According to DFT-PBEsol, TiZr3O8 in P-4m2, no. 115 (on the lattice of HfZr3O8) has a theoretical min. direct gap of 2.271 eV.
According to DFT-HSE06, CaMgTi4O10 in Amm2, no. 38 (-0.5% uniaxial strain along [001]) has a theoretical min. direct gap of 4.702 eV and a hole eff. mass (directional harmonic avg.) of 2.135 mₑ.
At the DFT-PBEsol level, Hf2ZrGeO8 in I-42m, no. 121 shows a theoretical min. direct gap of 4.362 eV.
According to DFT-PBEsol, LuZnF5 in C2/c, no. 15 has a theoretical min. direct gap of 4.821 eV.
According to DFT-HSE06, Cs4Ag2AsP in Amm2, no. 38 has a theoretical min. direct gap of 1.655 eV and a hole eff. mass (directional harmonic avg.) of 1.195 mₑ.
According to DFT-PBEsol, caesium hexafluorotantalate (CsTaF6) in R-3m, no. 166 has a theoretical min. direct gap of 6.410 eV.
According to DFT-HSE06, Ga2Al3P5 in R3m, no. 160 has a theoretical min. direct gap of 2.920 eV.
According to evGW0@r²SCAN, C12H24N2S2 in P-1, no. 2 (at 1.5 GPa) has a theoretical min. direct gap of 4.650 eV.